Crystal & Theory & Remark & Result & observed \\
\hline
β-(In$_x$Ga$_{1-x}$)$_2$O$_3$ (x = 0.125)/β-(In$_x$Ga$_{1-x}$)$_2$O$_3$ (x = 0.25), coherently strained to ($\bar{2}$01)-oriented β-In$_{0.25}$Ga$_{1.75}$O$_3$ & a dielectric-dependent hybrid with spin–orbit coupling & - & electron barrier from β-In$_{0.25}$Ga$_{1.75}$O$_3$ into β-In$_{0.5}$Ga$_{1.5}$O$_3$ -0.0684 eV; theoretical bandgap of β-In$_{0.25}$Ga$_{1.75}$O$_3$ 4.76 eV; theoretical bandgap of β-In$_{0.5}$Ga$_{1.5}$O$_3$ 4.54 eV & - \\
In$_x$Al$_{1-x}$Sb (x = 0.0625)/In$_x$Ga$_{1-x}$As (x = 0.8125), coherently strained to (001)-oriented GaSb & HSE06 with spin–orbit coupling & - & electron barrier from In$_{0.0625}$Al$_{0.9375}$Sb into In$_{0.8125}$Ga$_{0.1875}$As -1.36 eV; hole barrier from In$_{0.0625}$Al$_{0.9375}$Sb into In$_{0.8125}$Ga$_{0.1875}$As 0.178 eV; theoretical bandgap of In$_{0.0625}$Al$_{0.9375}$Sb 1.40 eV; theoretical bandgap of In$_{0.8125}$Ga$_{0.1875}$As 0.221 eV & - \\
In0.9375Al0.0625As0.875Sb0.125/In0.625Al0.375As0.8125Sb0.1875 on GaSb(001) & HSE06 with spin–orbit coupling & - & electron barrier from In$_{0.9375}$Al$_{0.0625}$As$_{0.875}$Sb$_{0.125}$ into In$_{0.625}$Al$_{0.375}$As$_{0.8125}$Sb$_{0.1875}$ 0.397 eV; hole barrier from In$_{0.9375}$Al$_{0.0625}$As$_{0.875}$Sb$_{0.125}$ into In$_{0.625}$Al$_{0.375}$As$_{0.8125}$Sb$_{0.1875}$ 0.0638 eV; theoretical bandgap of In$_{0.9375}$Al$_{0.0625}$As$_{0.875}$Sb$_{0.125}$ 0.250 eV; theoretical bandgap of In$_{0.625}$Al$_{0.375}$As$_{0.8125}$Sb$_{0.1875}$ 0.711 eV & - \\
β-(Al$_x$Ga$_{1-x}$)$_2$O$_3$ (x = 0.125)/β-Al$_x$In$_{1-x}$GaO$_3$ (x = 0.75), coherently strained to (001)-oriented β-Al$_{0.5}$Ga$_{1.5}$O$_3$ & a dielectric-dependent hybrid with spin–orbit coupling & - & electron barrier from β-Al$_{0.25}$Ga$_{1.75}$O$_3$ into β-Al$_{0.75}$In$_{0.25}$GaO$_3$ 0.218 eV; theoretical bandgap of β-Al$_{0.25}$Ga$_{1.75}$O$_3$ 5.35 eV; theoretical bandgap of β-Al$_{0.75}$In$_{0.25}$GaO$_3$ 5.58 eV & - \\
In$_{0.1875}$Al$_{0.125}$Ga$_{0.6875}$As/In$_{0.3125}$Ga$_{0.6875}$As$_{0.0625}$P$_{0.9375}$, coherently strained to (001)-oriented GaAs & HSE06 with spin–orbit coupling & - & electron barrier from In$_{0.1875}$Al$_{0.125}$Ga$_{0.6875}$As into In$_{0.3125}$Ga$_{0.6875}$As$_{0.0625}$P$_{0.9375}$ 0.279 eV; hole barrier from In$_{0.1875}$Al$_{0.125}$Ga$_{0.6875}$As into In$_{0.3125}$Ga$_{0.6875}$As$_{0.0625}$P$_{0.9375}$ 0.393 eV; theoretical bandgap of In$_{0.1875}$Al$_{0.125}$Ga$_{0.6875}$As 1.23 eV; theoretical bandgap of In$_{0.3125}$Ga$_{0.6875}$As$_{0.0625}$P$_{0.9375}$ 1.90 eV & - \\
In$_x$Ga$_{1-x}$As (x = 0.1875)/Al$_x$Ga$_{1-x}$As (x = 0.5625), coherently strained to (001)-oriented GaAs & HSE06 with spin–orbit coupling & - & electron barrier from In$_{0.1875}$Ga$_{0.8125}$As into Al$_{0.5625}$Ga$_{0.4375}$As 0.517 eV; hole barrier from In$_{0.1875}$Ga$_{0.8125}$As into Al$_{0.5625}$Ga$_{0.4375}$As 0.405 eV; theoretical bandgap of In$_{0.1875}$Ga$_{0.8125}$As 1.03 eV; theoretical bandgap of Al$_{0.5625}$Ga$_{0.4375}$As 1.96 eV & - \\
In$_x$Al$_{1-x}$As (x = 0.4375)/GaAs$_{1-x}$P$_x$ (x = 0.0625), coherently strained to (001)-oriented GaAs & HSE06 with spin–orbit coupling & - & electron barrier from In$_{0.4375}$Al$_{0.5625}$As into GaAs$_{0.9375}$P$_{0.0625}$ -0.160 eV; hole barrier from In$_{0.4375}$Al$_{0.5625}$As into GaAs$_{0.9375}$P$_{0.0625}$ -0.154 eV; theoretical bandgap of In$_{0.4375}$Al$_{0.5625}$As 1.67 eV; theoretical bandgap of GaAs$_{0.9375}$P$_{0.0625}$ 1.35 eV & - \\
In0.625Ga0.375As0.25P0.75/In0.6875Al0.3125As on InP(001) & HSE06 with spin–orbit coupling & - & electron barrier from In$_{0.625}$Ga$_{0.375}$As$_{0.25}$P$_{0.75}$ into In$_{0.6875}$Al$_{0.3125}$As -0.0116 eV; hole barrier from In$_{0.625}$Ga$_{0.375}$As$_{0.25}$P$_{0.75}$ into In$_{0.6875}$Al$_{0.3125}$As -0.125 eV; theoretical bandgap of In$_{0.625}$Ga$_{0.375}$As$_{0.25}$P$_{0.75}$ 1.14 eV; theoretical bandgap of In$_{0.6875}$Al$_{0.3125}$As 1.00 eV & - \\
Al0.5Ga0.5N/GaN on GaN(0001) & HSE06 with spin–orbit coupling & - & electron barrier from Al$_{0.5}$Ga$_{0.5}$N into GaN -0.567 eV; theoretical bandgap of Al$_{0.5}$Ga$_{0.5}$N 4.12 eV; theoretical bandgap of GaN 3.22 eV & - \\
Al$_x$Ga$_{1-x}$Sb (x = 0.9375)/InAs$_{1-x}$Sb$_x$ (x = 0.125), coherently strained to (001)-oriented InAs$_{0.875}$Sb$_{0.125}$ & HSE06 with spin–orbit coupling & - & electron barrier from Al$_{0.9375}$Ga$_{0.0625}$Sb into InAs$_{0.875}$Sb$_{0.125}$ -1.42 eV; hole barrier from Al$_{0.9375}$Ga$_{0.0625}$Sb into InAs$_{0.875}$Sb$_{0.125}$ 0.0773 eV; theoretical bandgap of Al$_{0.9375}$Ga$_{0.0625}$Sb 1.47 eV; theoretical bandgap of InAs$_{0.875}$Sb$_{0.125}$ 0.130 eV & - \\
Zn0.0625Cd0.9375Se/Hg0.125Zn0.0625Cd0.0625Mg0.75Se on Zn0.125Cd0.875Se(001) & HSE06 with spin–orbit coupling & - & electron barrier from Zn$_{0.0625}$Cd$_{0.9375}$Se into Hg$_{0.125}$Zn$_{0.0625}$Cd$_{0.0625}$Mg$_{0.75}$Se 0.625 eV; hole barrier from Zn$_{0.0625}$Cd$_{0.9375}$Se into Hg$_{0.125}$Zn$_{0.0625}$Cd$_{0.0625}$Mg$_{0.75}$Se 0.368 eV; theoretical bandgap of Zn$_{0.0625}$Cd$_{0.9375}$Se 1.41 eV; theoretical bandgap of Hg$_{0.125}$Zn$_{0.0625}$Cd$_{0.0625}$Mg$_{0.75}$Se 2.40 eV & - \\
In$_{0.25}$Ga$_{0.75}$As$_{0.5625}$P$_{0.4375}$/In$_{0.25}$Al$_{0.125}$Ga$_{0.625}$As, coherently strained to (001)-oriented In$_{0.125}$Al$_{0.875}$As & HSE06 with spin–orbit coupling & - & electron barrier from In$_{0.25}$Ga$_{0.75}$As$_{0.5625}$P$_{0.4375}$ into In$_{0.25}$Al$_{0.125}$Ga$_{0.625}$As -0.113 eV; hole barrier from In$_{0.25}$Ga$_{0.75}$As$_{0.5625}$P$_{0.4375}$ into In$_{0.25}$Al$_{0.125}$Ga$_{0.625}$As -0.125 eV; theoretical bandgap of In$_{0.25}$Ga$_{0.75}$As$_{0.5625}$P$_{0.4375}$ 1.35 eV; theoretical bandgap of In$_{0.25}$Al$_{0.125}$Ga$_{0.625}$As 1.11 eV & - \\
β-Al0.25Ga1.75O3/β-Al1.25Ga0.75O3 on β-Al0.25Ga1.75O3(010) & a dielectric-dependent hybrid with spin–orbit coupling & - & electron barrier from β-Al$_{0.25}$Ga$_{1.75}$O$_3$ into β-Al$_{1.25}$Ga$_{0.75}$O$_3$ 1.04 eV; theoretical bandgap of β-Al$_{0.25}$Ga$_{1.75}$O$_3$ 5.31 eV; theoretical bandgap of β-Al$_{1.25}$Ga$_{0.75}$O$_3$ 6.45 eV & - \\
ZnSe$_{1-x}$Te$_x$ (x = 0.3125)/Hg$_{0.0625}$Zn$_{0.5625}$Cd$_{0.375}$Se$_{0.9375}$Te$_{0.0625}$, coherently strained to (110)-oriented MgSe & HSE06 with spin–orbit coupling & - & electron barrier from ZnSe$_{0.6875}$Te$_{0.3125}$ into Hg$_{0.0625}$Zn$_{0.5625}$Cd$_{0.375}$Se$_{0.9375}$Te$_{0.0625}$ -0.439 eV; hole barrier from ZnSe$_{0.6875}$Te$_{0.3125}$ into Hg$_{0.0625}$Zn$_{0.5625}$Cd$_{0.375}$Se$_{0.9375}$Te$_{0.0625}$ 0.338 eV; theoretical bandgap of ZnSe$_{0.6875}$Te$_{0.3125}$ 1.60 eV; theoretical bandgap of Hg$_{0.0625}$Zn$_{0.5625}$Cd$_{0.375}$Se$_{0.9375}$Te$_{0.0625}$ 1.50 eV & - \\
Ge$_{1-x}$Sn$_x$ (x = 0.125)/Si$_{1-x}$Ge$_x$ (x = 0.5), coherently strained to (001)-oriented Ge$_{0.9}$Sn$_{0.1}$ & HSE06 with spin–orbit coupling & - & electron barrier from Ge$_{0.875}$Sn$_{0.125}$ into Si$_{0.5}$Ge$_{0.5}$ -0.195 eV; hole barrier from Ge$_{0.875}$Sn$_{0.125}$ into Si$_{0.5}$Ge$_{0.5}$ 0.312 eV; theoretical bandgap of Ge$_{0.875}$Sn$_{0.125}$ 0.280 eV; theoretical bandgap of Si$_{0.5}$Ge$_{0.5}$ 0.397 eV & - \\
In0.625Ga0.375As/In0.625Al0.125Ga0.25As0.0625P0.9375 on In0.625Al0.375As(001) & HSE06 with spin–orbit coupling & - & electron barrier from In$_{0.625}$Ga$_{0.375}$As into In$_{0.625}$Al$_{0.125}$Ga$_{0.25}$As$_{0.0625}$P$_{0.9375}$ 0.563 eV; hole barrier from In$_{0.625}$Ga$_{0.375}$As into In$_{0.625}$Al$_{0.125}$Ga$_{0.25}$As$_{0.0625}$P$_{0.9375}$ 0.296 eV; theoretical bandgap of In$_{0.625}$Ga$_{0.375}$As 0.514 eV; theoretical bandgap of In$_{0.625}$Al$_{0.125}$Ga$_{0.25}$As$_{0.0625}$P$_{0.9375}$ 1.37 eV & - \\
Si$_{1-x}$Ge$_x$ (x = 0.875)/Ge, coherently strained to (110)-oriented Ge & HSE06 with spin–orbit coupling & - & electron barrier from Si$_{0.125}$Ge$_{0.875}$ into Ge 0.0377 eV; hole barrier from Si$_{0.125}$Ge$_{0.875}$ into Ge -0.0884 eV; theoretical bandgap of Si$_{0.125}$Ge$_{0.875}$ 0.767 eV; theoretical bandgap of Ge 0.716 eV & - \\
Y$_{0.5}$Bi$_{0.5}$Sc$_{0.75}$Lu$_{0.25}$O$_3$/KTa$_x$Nb$_{1-x}$O$_3$ (x = 0.25), coherently strained to (001)-oriented Ba$_{0.5}$Pb$_{0.5}$Zr$_{0.5}$Ge$_{0.5}$O$_3$ & a dielectric-dependent hybrid with spin–orbit coupling & this method failed a lab check: barrier for electrons & electron barrier from Y$_{0.5}$Bi$_{0.5}$Sc$_{0.75}$Lu$_{0.25}$O$_3$ into KTa$_{0.25}$Nb$_{0.75}$O$_3$ -1.87 eV & - \\
GaAs/In$_x$Al$_{1-x}$As (x = 0.25), coherently strained to (110)-oriented In$_{0.25}$Al$_{0.75}$As & HSE06 with spin–orbit coupling & - & electron barrier from GaAs into In$_{0.25}$Al$_{0.75}$As 0.569 eV; hole barrier from GaAs into In$_{0.25}$Al$_{0.75}$As 0.460 eV; theoretical bandgap of GaAs 0.909 eV; theoretical bandgap of In$_{0.25}$Al$_{0.75}$As 1.94 eV & - \\
Ge/Al0.0625Ga0.9375As on GaAs(110) & HSE06 with spin–orbit coupling & this method failed a lab check: barrier for electrons & electron barrier from Ge into Al$_{0.0625}$Ga$_{0.9375}$As 0.0380 eV & - \\
In$_{0.5625}$Ga$_{0.4375}$As$_{0.5625}$P$_{0.4375}$/Al$_x$Ga$_{1-x}$As (x = 0.1875), coherently strained to (001)-oriented GaAs & HSE06 with spin–orbit coupling & - & electron barrier from In$_{0.5625}$Ga$_{0.4375}$As$_{0.5625}$P$_{0.4375}$ into Al$_{0.1875}$Ga$_{0.8125}$As 0.317 eV; hole barrier from In$_{0.5625}$Ga$_{0.4375}$As$_{0.5625}$P$_{0.4375}$ into Al$_{0.1875}$Ga$_{0.8125}$As 0.0670 eV; theoretical bandgap of In$_{0.5625}$Ga$_{0.4375}$As$_{0.5625}$P$_{0.4375}$ 1.15 eV; theoretical bandgap of Al$_{0.1875}$Ga$_{0.8125}$As 1.53 eV & - \\
InAs/GaSb, coherently strained to (110)-oriented InAs & HSE06 with spin–orbit coupling & - & electron barrier from InAs into GaSb 0.948 eV; hole barrier from InAs into GaSb -0.629 eV; theoretical bandgap of InAs 0.300 eV; theoretical bandgap of GaSb 0.619 eV & the interface of GaSb with InAs: conduction band offset 0.88 eV (in size), valence band offset 0.51 eV (GaSb's edge is the higher, (001) face) \\
Sr$_x$Pb$_{1-x}$GeO$_3$ (x = 0.5)/LaAlO$_3$, coherently strained to (001)-oriented Sr$_{0.5}$Pb$_{0.5}$GeO$_3$ & a dielectric-dependent hybrid with spin–orbit coupling & this method failed a lab check: barrier for electrons & electron barrier from Sr$_{0.5}$Pb$_{0.5}$GeO$_3$ into LaAlO$_3$ 3.53 eV & - \\
GaN/Al$_x$Ga$_{1-x}$N (x = 0.25), coherently strained to (10$\bar{1}$0)-oriented GaN & HSE06 with spin–orbit coupling & - & electron barrier from GaN into Al$_{0.25}$Ga$_{0.75}$N 0.243 eV; theoretical bandgap of GaN 3.22 eV; theoretical bandgap of Al$_{0.25}$Ga$_{0.75}$N 3.62 eV & the interface of GaN with Al0.25Ga0.75N: conduction band offset 0.36 eV (in size) \\
SrZrO$_3$/PbZr$_x$Ti$_{1-x}$O$_3$ (x = 0.25), coherently strained to (001)-oriented BiScO$_3$ & a dielectric-dependent hybrid with spin–orbit coupling & this method failed a lab check: barrier for electrons & electron barrier from SrZrO$_3$ into PbZr$_{0.25}$Ti$_{0.75}$O$_3$ -1.98 eV & - \\
Al0.0625Ga0.9375N/In0.125Al0.875N on AlN(0001) & HSE06 with spin–orbit coupling & - & electron barrier from Al$_{0.0625}$Ga$_{0.9375}$N into In$_{0.125}$Al$_{0.875}$N 0.521 eV; theoretical bandgap of Al$_{0.0625}$Ga$_{0.9375}$N 3.45 eV; theoretical bandgap of In$_{0.125}$Al$_{0.875}$N 4.46 eV & - \\
GaAs$_{1-x}$Sb$_x$ (x = 0.25)/In$_x$Al$_{1-x}$As (x = 0.3125), coherently strained to (001)-oriented GaAs$_{0.75}$Sb$_{0.25}$ & HSE06 with spin–orbit coupling & - & electron barrier from GaAs$_{0.75}$Sb$_{0.25}$ into In$_{0.3125}$Al$_{0.6875}$As 0.442 eV; hole barrier from GaAs$_{0.75}$Sb$_{0.25}$ into In$_{0.3125}$Al$_{0.6875}$As 0.595 eV; theoretical bandgap of GaAs$_{0.75}$Sb$_{0.25}$ 0.863 eV; theoretical bandgap of In$_{0.3125}$Al$_{0.6875}$As 1.90 eV & - \\
In$_x$Ga$_{1-x}$As (x = 0.625)/In$_{0.625}$Al$_{0.375}$As$_{0.4375}$P$_{0.5625}$, coherently strained to (001)-oriented In$_{0.5}$Al$_{0.5}$As & HSE06 with spin–orbit coupling & - & electron barrier from In$_{0.625}$Ga$_{0.375}$As into In$_{0.625}$Al$_{0.375}$As$_{0.4375}$P$_{0.5625}$ 0.662 eV; hole barrier from In$_{0.625}$Ga$_{0.375}$As into In$_{0.625}$Al$_{0.375}$As$_{0.4375}$P$_{0.5625}$ 0.402 eV; theoretical bandgap of In$_{0.625}$Ga$_{0.375}$As 0.540 eV; theoretical bandgap of In$_{0.625}$Al$_{0.375}$As$_{0.4375}$P$_{0.5625}$ 1.60 eV & - \\
β-Al$_{0.25}$In$_{0.5}$Ga$_{1.25}$O$_3$/β-Al$_{0.75}$In$_{0.5}$Ga$_{0.75}$O$_3$, coherently strained to (010)-oriented β-Ga$_2$O$_3$ & a dielectric-dependent hybrid with spin–orbit coupling & - & electron barrier from β-Al$_{0.25}$In$_{0.5}$Ga$_{1.25}$O$_3$ into β-Al$_{0.75}$In$_{0.5}$Ga$_{0.75}$O$_3$ 0.284 eV; theoretical bandgap of β-Al$_{0.25}$In$_{0.5}$Ga$_{1.25}$O$_3$ 4.58 eV; theoretical bandgap of β-Al$_{0.75}$In$_{0.5}$Ga$_{0.75}$O$_3$ 4.96 eV & - \\
β-Al$_{0.25}$In$_{0.25}$Ga$_{1.5}$O$_3$/β-(Al$_x$Ga$_{1-x}$)$_2$O$_3$ (x = 0.25), coherently strained to (010)-oriented β-Al$_{0.5}$Ga$_{1.5}$O$_3$ & a dielectric-dependent hybrid with spin–orbit coupling & - & electron barrier from β-Al$_{0.25}$In$_{0.25}$Ga$_{1.5}$O$_3$ into β-Al$_{0.5}$Ga$_{1.5}$O$_3$ 0.522 eV; theoretical bandgap of β-Al$_{0.25}$In$_{0.25}$Ga$_{1.5}$O$_3$ 5.06 eV; theoretical bandgap of β-Al$_{0.5}$Ga$_{1.5}$O$_3$ 5.58 eV & - \\
In$_{0.625}$Al$_{0.1875}$Ga$_{0.1875}$As$_{0.875}$P$_{0.125}$/InP, coherently strained to (001)-oriented InP & HSE06 with spin–orbit coupling & - & electron barrier from In$_{0.625}$Al$_{0.1875}$Ga$_{0.1875}$As$_{0.875}$P$_{0.125}$ into InP 0.106 eV; hole barrier from In$_{0.625}$Al$_{0.1875}$Ga$_{0.1875}$As$_{0.875}$P$_{0.125}$ into InP 0.310 eV; theoretical bandgap of In$_{0.625}$Al$_{0.1875}$Ga$_{0.1875}$As$_{0.875}$P$_{0.125}$ 0.968 eV; theoretical bandgap of InP 1.38 eV & - \\
AlSb/InAs$_{1-x}$Sb$_x$ (x = 0.125), coherently strained to (001)-oriented AlSb & HSE06 with spin–orbit coupling & - & electron barrier from AlSb into InAs$_{0.875}$Sb$_{0.125}$ -1.46 eV; hole barrier from AlSb into InAs$_{0.875}$Sb$_{0.125}$ 0.0149 eV; theoretical bandgap of AlSb 1.54 eV; theoretical bandgap of InAs$_{0.875}$Sb$_{0.125}$ 0.102 eV & - \\